compound & system & functional & remark & result \\
\hline
HfO2(-111) (monoclinic, fluorinated, F coverage 18.3 nm⁻²) & surface F atom (bonded to Hf; 0.5 Å below the adsorbate-free surface's top heavy atom; one of 2 alike) beside intact adsorbed pyridine, surface coverage 0.76 nm⁻² & r²SCAN ΔSCF on r²SCAN+rVV10 geometries & its lab check passed, but had no case like this; the surface is metastable, as it has a lower form; a bond of the surface opens & fluorine 1s ionisation energy referred to the adsorbate-free surface's vacuum level after calibration against a single measured line 691.15 eV \\
m-ZrO2 (-111) slab in vacuum (P21/c, 5 cation layers) & -1.5% in-plane biaxial strain, unpassivated & r²SCAN+rVV10 & not checked against measurements & ECN of cation layer 1 from each surface, averaged over the two sides 5.8; ECN of cation layer 2 from each surface, averaged over the two sides 6.8; ECN of cation layer 3 from each surface, averaged over the two sides 6.8 \\
β-ZrF4(100) & reaction Zr* + 4 F* + H(Me2amd)(g) → Zr vacancy + ZrF3(Me2amd)(g) + HF(g) (Me2amd = N,N'-dimethylacetamidinate) at a top Zr atom (originally bonded to 6 F), 1.54 nm² cell & ωB97M-V//r²SCAN+rVV10 & r2SCAN+rVV10 missed its lab check on which materials etch & overall ΔE per removed atom 3.76 eV \\
amorphous InGaZnO4 with a low mass density of 4.75 g cm⁻³ & O atom (neighbours Ga at 1.86 Å (which has 3 O), Zn at 2.01 Å (4 O), In at 2.22 Å (5 O); 3.04 Å from the defect) at an O vacancy (charge +1; the missing O was bonded to 2 In and 1 Ga; nearest metals Ga at 1.8 Å, In at 2.3 Å, In at 2.6 Å, Zn at 2.7 Å and Ga at 3.1 Å) & LAK on r²SCAN geometries & a learned potential made the glass; this form is never the stable one in HSE06 & site-projected s spin magnetisation (PAW sphere) 0.005 electrons; atomic p spin population (PAW sphere) 0.063 electrons \\